Task: estimate the PBEsol result for Si: silicon with 2 Al and 1 P added, and 4 Si removed, in charge state −2, structure 8995c6.
Answer: energy from the start -0.15 eV

Q: What does r²SCAN give for HfO2: polar orthorhombic HfO2 with 1 O, 1 Si, 1 Y and 1 H added, and 2 Hf removed, in charge state −2, structure 9f641b?
A: The energy from the start is -0.93 eV.